Calculated properties

With AM05, we obtain for ordered Sr<sub>2</sub>Sb<sub>0.5</sub>As<sub>0.5</sub> (space group P4/mmm) an electronic density of states near the Fermi level (within about 0.2 eV) of 0.774 states/eV per atom.

With DFT-r2SCAN, we obtain for HfTiSe2Te2 (space group Pm) an electronic density of states near the Fermi level (within about 0.2 eV) of 0.261 states/eV per atom.